Computed values

## CoRu₇ [P-6m2], ruthenium vacancy (V_Ru) diffusion, path: the easiest
r2SCAN on a learned potential's paths results
diffusion barrier: 1.92 eV

## zincblende BN, migration of the copper interstitial, 1+ charge state
RPA+ on r2SCAN's orbitals results
remark: this method missed its lab check
migration energy for three-dimensional diffusion: 0.41 eV

## ZnSe, P migration by the interstitial mechanism, zinc-blende, charge -1
RPA+ on HSE06's orbitals results
remark: this method missed its lab check
migration energy for three-dimensional diffusion: 0.76 eV

## HfO2 [P21/c], Y migration by the vacancy mechanism, monoclinic, on Hf's site, paired with a vacancy of Hf, charge -5
hybrid DFT (HSE06) results
remark: The guest and the vacancy have formal charges of one sign, so they may repel, and be kept together only by the definition
E_m along [0 0 1]: 2.67 eV
highest transition state energy for dopant hopping: 2.37 eV